r2SCAN+rVV10 with HSE06 band edges predicts that the CdGeAs₂(110) [I4̄2d]/BaMgF₄(010) [Cmc2₁] interface has a hole barrier from CdGeAs₂ into BaMgF₄ of 5.51 eV and an electron barrier from BaMgF₄ into CdGeAs₂ of -3.50 eV.

r2SCAN+rVV10 with HSE06 band edges gives the InGaSb₂(001) [P4̄m2] [zincblende (100)]/CdSnAs₂(100) [I4̄2d] interface, lattice match 3 (remark: not checked against measurements) a hole barrier from InGaSb₂ into CdSnAs₂ of 0.51 eV and an electron barrier from CdSnAs₂ into InGaSb₂ of 0.43 eV.

r2SCAN+rVV10 with HSE06 band edges predicts that the CaSnO₃(0001) [R3̄]/GeSb₂Te₄(0001) [R3̄m] interface has a hole barrier from CaSnO₃ into GeSb₂Te₄ of -1.93 eV.

r2SCAN+rVV10 with HSE06 band edges gives the La₂O₃(0001) [P3̄m1]/Bi₂Te₂S(0001) [R3̄m] interface a hole barrier from La₂O₃ into Bi₂Te₂S of -1.55 eV.

r2SCAN+rVV10 with HSE06 band edges predicts that Cmcm BaZnOS(010) on Fd-3m MgRh2O4(100) has a hole barrier from BaZnOS into MgRh₂O₄ of -0.01 eV and an electron barrier from MgRh₂O₄ into BaZnOS of 0.25 eV.

r2SCAN+rVV10 with HSE06 band edges gives the La₂O₃(110) [Ia3̄]/LaScO₃(100) [Pnma] interface a hole barrier from La₂O₃ into LaScO₃ of -0.36 eV and an electron barrier from LaScO₃ into La₂O₃ of -1.29 eV.

r2SCAN+rVV10 with HSE06 band edges gives the BaMg₂Bi₂(0001) [P3̄m1]/ZrOS(100) [P2₁3] interface a hole barrier from BaMg₂Bi₂ into ZrOS of 2.85 eV and an electron barrier from ZrOS into BaMg₂Bi₂ of -0.06 eV.

r2SCAN+rVV10 with HSE06 band edges gives the ZnIn₂Se₄(100) [I4̄]/CdGeAs₂(100) [I4̄2d] interface a hole barrier from ZnIn₂Se₄ into CdGeAs₂ of -0.86 eV and an electron barrier from CdGeAs₂ into ZnIn₂Se₄ of 0.50 eV.

r2SCAN+rVV10 with HSE06 band edges gives the Ca₂SiO₄(010) [Pnma]/YTaO₄(001) [P2/c] interface a hole barrier from Ca₂SiO₄ into YTaO₄ of 1.23 eV and an electron barrier from YTaO₄ into Ca₂SiO₄ of 1.52 eV.

r2SCAN+rVV10 predicts that the ZnSnAs₂(110) [I4̄2d]/CdS(110) [F4̄3m] interface (remark: not checked against measurements) has a hole barrier from ZnSnAs₂ into CdS of 1.28 eV and an electron barrier from CdS into ZnSnAs₂ of 0.04 eV.

r2SCAN+rVV10 with HSE06 band edges gives the Ba₄As₂O(001) [I4/mmm]/GaSb(110) [F4̄3m] interface a hole barrier from Ba₄As₂O into GaSb of -0.34 eV and an electron barrier from GaSb into Ba₄As₂O of 0.18 eV.

r2SCAN+rVV10 with HSE06 band edges gives R-3m CaCN2(11-20) on P-4m2 AlInAs2(112) [zincblende (110)] a hole barrier from CaCN₂ into AlInAs₂ of -1.74 eV and an electron barrier from AlInAs₂ into CaCN₂ of 1.71 eV.

r2SCAN+rVV10 with HSE06 band edges gives the AlAs(110) [F4̄3m]/PtF₄(110) [Fdd2] interface a hole barrier from AlAs into PtF₄ of 1.60 eV and an electron barrier from PtF₄ into AlAs of 0.28 eV.

r2SCAN+rVV10 with HSE06 band edges gives the Y₆WO₁₂(101̄1) [R3̄]/AlNbO₄(110) [C2/m] interface a hole barrier from Y₆WO₁₂ into AlNbO₄ of 0.45 eV and an electron barrier from AlNbO₄ into Y₆WO₁₂ of -0.25 eV.

r2SCAN+rVV10 with HSE06 band edges predicts that P63/mmc Zr2N2S(0001) on R-3m GeSb2Te4(0001) has a hole barrier from Zr₂N₂S into GeSb₂Te₄ of -0.83 eV.

r2SCAN+rVV10 with HSE06 band edges gives the CuBr(100) [F4̄3m]/ZnSiAs₂(100) [I4̄2d] interface, lattice match 3 (remark: not checked against measurements) a hole barrier from CuBr into ZnSiAs₂ of -0.16 eV and an electron barrier from ZnSiAs₂ into CuBr of 0.33 eV.

r2SCAN+rVV10 with dielectric-dependent hybrid r2SCAN band edges predicts that the SnTe(110) [Fm3̄m]/CdTe(110) [F4̄3m] interface (remark: this method missed its lab check) has a hole barrier from SnTe into CdTe of 1.12 eV and an electron barrier from CdTe into SnTe of -0.29 eV.

r2SCAN+rVV10 with dielectric-dependent hybrid r2SCAN band edges gives the CuInTe₂(110) [I4̄2d]/InGaSb₂(112) [P4̄m2] [zincblende (110)] interface, lattice match 2 (remark: not checked against measurements) a hole barrier from CuInTe₂ into InGaSb₂ of -0.33 eV and an electron barrier from InGaSb₂ into CuInTe₂ of 0.39 eV.

r2SCAN+rVV10 with HSE06 band edges gives the RuTe₂(100) [Pa3̄]/KBr(100) [Fm3̄m] interface a hole barrier from RuTe₂ into KBr of 1.56 eV and an electron barrier from KBr into RuTe₂ of -3.26 eV.

r2SCAN+rVV10 with HSE06 band edges predicts that P-3m1 HfS2(0001) on F-43m AlSb(110) has a hole barrier from HfS₂ into AlSb of -1.46 eV and an electron barrier from AlSb into HfS₂ of -1.16 eV.

r2SCAN+rVV10 with HSE06 band edges gives F-43m ZnSe(110) on Fd-3m Si(110) a hole barrier from ZnSe into Si of -0.97 eV and an electron barrier from Si into ZnSe of 0.26 eV. In experiments on the interface of Si with ZnSe, the valence band offset is 1.25 eV (in size, amorphous Si on cleaved ZnSe, photoemission) and the conduction band offset is 0.22 eV (in size, amorphous Si on cleaved ZnSe, photoemission).

r2SCAN+rVV10 with HSE06 band edges predicts that the Ca₃V₂O₈(100) [C2/m]/SrO₂(001) [I4/mmm] interface has a hole barrier from Ca₃V₂O₈ into SrO₂ of -1.59 eV and an electron barrier from SrO₂ into Ca₃V₂O₈ of -1.29 eV.

r2SCAN+rVV10 with HSE06 band edges predicts that the MoTe₂(0001) [P6₃/mmc]/CsGeI₃(112̄0) [R3m] interface has a hole barrier from MoTe₂ into CsGeI₃ of 0.27 eV and an electron barrier from CsGeI₃ into MoTe₂ of 0.41 eV.

r2SCAN+rVV10 with HSE06 band edges predicts that the ZnTiO₃(0001) [R3̄]/GeO₂(101) [P4₂/mnm] interface has a hole barrier from ZnTiO₃ into GeO₂ of 1.79 eV and an electron barrier from GeO₂ into ZnTiO₃ of 2.81 eV.

r2SCAN+rVV10 with HSE06 band edges predicts that the Si₂N₂O(110) [Cmc2₁]/RbErS₂(101̄4) [R3̄m] interface (remark: 4f levels left out) has a hole barrier from Si₂N₂O into RbErS₂ of -1.14 eV and an electron barrier from RbErS₂ into Si₂N₂O of 2.35 eV.

r2SCAN+rVV10 with dielectric-dependent hybrid r2SCAN band edges gives the InP(110) [F4̄3m]/AlInAs₂(112) [P4̄m2] [zincblende (110)] interface, lattice match 2 (remark: not checked against measurements) a hole barrier from InP into AlInAs₂ of -0.20 eV and an electron barrier from AlInAs₂ into InP of -0.25 eV.

r2SCAN+rVV10 with HSE06 band edges predicts that the RbF(100) [Fm3̄m]/InN(101̄0) [P6₃mc] interface has a hole barrier from RbF into InN of -3.81 eV and an electron barrier from InN into RbF of 3.25 eV.

r2SCAN+rVV10 with HSE06 band edges gives the ZrO₂(110) [Fm3̄m]/BaBiO₃(111) [C2/m] interface a hole barrier from ZrO₂ into BaBiO₃ of -1.80 eV and an electron barrier from BaBiO₃ into ZrO₂ of 2.61 eV.

r2SCAN+rVV10 with HSE06 band edges predicts that the Cs₂PbCl₆(111) [Fm3̄m]/GaGeTe(0001) [R3̄m] interface has a hole barrier from Cs₂PbCl₆ into GaGeTe of -2.34 eV and an electron barrier from GaGeTe into Cs₂PbCl₆ of -0.72 eV.

r2SCAN+rVV10 with HSE06 band edges predicts that I-42d ZnSnP2(100) on F-43m CuBr(100), fit 2 (remark: not checked against measurements) has a hole barrier from ZnSnP₂ into CuBr of 0.69 eV and an electron barrier from CuBr into ZnSnP₂ of 0.22 eV.

r2SCAN+rVV10 with HSE06 band edges gives the Sb₂S₃(100) [Pnma]/BaTe₃(001) [P4̄2₁m] interface a hole barrier from Sb₂S₃ into BaTe₃ of 0.21 eV and an electron barrier from BaTe₃ into Sb₂S₃ of 0.61 eV.

r2SCAN+rVV10 with HSE06 band edges predicts that the AgYTe₂(100) [P4̄2₁m]/RbO(011) [Immm] interface has a hole barrier from AgYTe₂ into RbO of -0.50 eV and an electron barrier from RbO into AgYTe₂ of -2.56 eV.